DFT results

Crystal & System & Theory & Remark & Initial-state C 1s binding-energy shift caused by the defect (one atom 1.5 Å from the defect's centre) [eV] & Initial-state Si 2p binding-energy shift caused by the defect (one atom 1.8 Å from the defect's centre, the lower in value of 2 sorts there) [eV] & Initial-state Si 2p binding-energy shift caused by the defect (mean over 2 atoms 1.8 Å from the defect's centre, the higher in value of 2 sorts there) [eV] & Initial-state C 1s binding-energy shift caused by the defect (one atom 2.7 Å from the defect's centre) [eV] & Initial-state C 1s binding-energy shift caused by the defect (mean over 2 atoms 2.8 Å from the defect's centre) [eV] & Initial-state Si 2p binding-energy shift caused by the defect (one atom 2.9 Å from the defect's centre) [eV] \\
\hline
SiO$_2$ on the {0001} faces of 4H-SiC & interstitial C (charge -2; 6.6 Å into the 4H-SiC from the interface at the Si face (0001) of 4H-SiC; nearest its centre are C at 0.0 Å, C at 1.5 Å and Si at 1.8 Å) in a stack & PBEsol on HSE06 geometries & atoms' shifts narrowly missed their lab check; one small model of the interface & -2.16 & -1.04 & -0.94 & -0.73 & -0.99 & -1.74 \\